First-principles data

Crystal; System; Method; Remark; Result
vacuum-separated Hf0.5Zr0.5O2 (001) slab containing 6 cation planes and constructed from the non-centrosymmetric orthorhombic structure (space group Pca2_1); polar axis c, Hf and Zr in alternate planes, 1×2 cell, with 2 × (OH⁻ added on the positive face and H⁺ added on the negative face), doped with 2 N for O and 1 O vacancy per 53 Å² cell, dopants in the outermost cation layer at the polarization's positive face; r2SCAN+rVV10; "not checked against measurements; includes a lasting rearrangement of the host"; "mean number of cations bound to N 4; average N–ligand distance in the first coordination shell 2.190 Å; average atoms-in-molecules (AIM) charge on nitrogen -1.69 e; mean number of cations bound to NH2 2; mean bond length of NH2 2.29 Å; mean Bader charge of NH2 -0.62 e"
slab model of the monoclinic HfO2 (001) surface (P21/c, free-standing, 6 cation layers); 2×1 cell, bare, doped with 2 N for O and 1 O vacancy per 53 Å² cell, dopants in the second cation layer; r2SCAN+rVV10; not checked against measurements; "mean number of cations bound to N 4; average N–ligand distance in the first coordination shell 2.145 Å; average atoms-in-molecules (AIM) charge on nitrogen -1.69 e; shortest N–vacancy distance d(N–V_O) 2.25 Å; distance between the two closest N atoms 5.42 Å; shortest distance from O vacancy to N 4.04 Å"